First-principles data

Calculations on SrPt2Zn4 (P42/mnm) with PBEsol (remark: without LO-TO splitting) yield a top optical phonon of 203 cm⁻¹.
With r²SCAN, we obtain for a neutral As vacancy (V(As)) (site 2 of 4) in Ga2In5As7 (I-4m2) (28-atom supercell, referenced to the pure elements) a defect formation energy of 2.82 eV.